Computed values

formula	space group	theory	formation energy from the elements [eV/atom]
La4Se5Sr	I4/mmm	r²SCAN+rVV10	-2.28
Co2CuNi5	Immm	r2SCAN meta-GGA	0.10
Mg6MnO8Zn	P4/mmm	r²SCAN+U	-2.72
lanthanum gallate (LaGaO3)	I4/mcm	r2SCAN meta-GGA	-2.96
CsPbCo2Cl8	R-3	r²SCAN+U+rVV10	-1.21
Au6Ti2Zr	C2/m	r2SCAN meta-GGA	-0.44
Ni3Pd3Sn2	Pmmm	r2SCAN meta-GGA	-0.27
Al2Ba2Pd	R-3m	r2SCAN meta-GGA	-0.49